Calculated properties

We ran HSE06 on r2SCAN+rVV10 geometries on wurtzite GaN co-doped with Sr (8.33% of cation sites) and Ge (8.33% of cation sites) (stress-free, one quasi-random Ga40Sr4Ge4N48 cell) (remark: this method missed its lab check) and found that its computed band gap (counting any defect levels) is 2.40 eV. When Be-doped wurtzite ZnO with Be on 8.33% of cation sites ((0001) film at 0% biaxial strain, one quasi-random Zn44Be4O48 cell, lowest unconstrained path found for polarization reversal in 48 formula units) is calculated with HSE06 on r2SCAN+rVV10 geometries, the computed band gap (at the transition state) is 2.80 eV. When Hf0.5Zr0.5O2:Sr (Pca2₁, 3.12% cation-site substitution, 1.56% of O sites vacant for charge balance) ((001) film at -2% biaxial strain, one quasi-random Zr16Hf15SrO63 cell, lowest unconstrained path found for polarization reversal in 32 formula units) is calculated with HSE06 on r2SCAN+rVV10 geometries, the computed band gap (at the transition state) is 5.34 eV. We ran LDA on Mg/Nb co-doped tetragonal HfO2 (P42/nmc) with 3.12% Mg and 6.25% Nb on the cation sites (stress-free, one quasi-random Hf29Nb2MgO64 cell) (remark: not checked against measurements) and found that its computed band gap (counting any defect levels) is 3.40 eV. When ZrO2 in the monoclinic P21/c phase, Y substituting on 6.25% of cation sites and H on 3.12% of anion sites (stress-free, one quasi-random Zr30Y2O62H2 cell) is calculated with HSE06 (remark: not checked against measurements), the computed band gap (counting any defect levels) is 5.44 eV. When a bilayer of MoSiGeN4 (N-Si-N-Mo-N-Ge-N from the bottom) on MoSiGeN4 (N-Ge-N-Mo-N-Si-N from the bottom) in AbBcBbA BcCaCcB stacking (sites lettered from the bottom, anions in capitals) is calculated with LDA (remark: not checked against measurements), the computed band gap is 1.17 eV. We ran r2SCAN on ZrO2 + 3.12 at.% Sc + 3.12 at.% V (cation basis), orthorhombic Pbca, antipolar (stress-free, one quasi-random Zr30ScVO64 cell) (remark: not checked against measurements) and found that its computed band gap (counting any defect levels) is 2.03 eV. When ZrO2:In (Pca2₁, 6.25% cation-site substitution, 1.56% of O sites vacant for charge balance) ((111) film at 0% biaxial strain, one quasi-random Zr30In2O63 cell, lowest unconstrained path found for polarization reversal in 32 formula units) is calculated with HSE06 on r2SCAN+rVV10 geometries, the computed band gap (at the transition state) is 5.02 eV. When a rocksalt (RS) Zn0.67Mg0.33O supercell with 4.17 substitutional Li atoms per 100 cation sites and 2.08 compensating vacancies per 100 O sites (stress-free, one quasi-random Zn30Mg16Li2O47 cell) is calculated with LDA (remark: the same calculation in HSE06 missed its lab check), the computed band gap (counting any defect levels) is 1.39 eV. When wurtzite GaN co-doped with Zn (8.33% of cation sites) and Hf (8.33% of cation sites) ((0001) film at +2% biaxial strain, one quasi-random Ga40Zn4Hf4N48 cell) is calculated with PBEsol (remark: the same calculation in HSE06 missed its lab check), the computed band gap (counting any defect levels) is 1.42 eV. We ran r2SCAN+rVV10 on rock salt ZnO with Na on 8.33% of the cation sites and Ga on 8.33% of the cation sites (stress-free, one quasi-random Zn40Na4Ga4O48 cell) (remark: the same calculation in HSE06 missed its lab check) and found that its computed band gap (counting any defect levels) is 1.61 eV. We ran rev-vdW-DF2 with spin-orbit coupling on a bilayer of α-In2Se3-type Al2Se3 (fourfold side down) on α-In2Se3-type Al2Se3 (fourfold side up) in AcBbA BaAcB stacking (sites lettered from the bottom, anions in capitals) (remark: not checked against measurements) and found that its computed band gap is 1.45 eV.